Simulation summary

Task: estimate the r²SCAN result for N substituting for O (site 2 of 2) in ReO2F3 [P21/c] (1 in 16).
Answer: net spin moment of the cell 1 μB and largest spin moment on one atom 0.520 μB

Task: estimate the HISS result for a (100) film of Sc4Ga2O (about 8 Å thick (on the ordered crystal's own axes), with Al for the outermost Sc).
Answer: calculated band gap 0.00 eV